First-principles data

Pd5CuZn3 (I4mm, #107) / r2SCAN / theoretical electronic band gap 0.00 eV
ordered K0.125Na0.375Li0.5O(01-12) slab (P-3m1, #164) / r2SCAN (remark: may be polar) / E_surf 0.73 J/m^2
YMg3Hf12C4N12 (R-3m, #166) / r2SCAN / lowest plasma energy ħω_p over all polarisations 4.90 eV / E_p,mid/E_p,max of the three principal plasma energies 1 / solar absorptance of a flat surface 51 % / visible light transmittance of a film 200 nm thick 6 % / localised surface plasmon Q factor (−ε_1/ε_2) for 555 nm light 0.00 / optical reflectance for 555 nm light 9 %
AuSbTe3 (R-3m) / r²SCAN+D4 / cell volume per atom 28.0 Å3/atom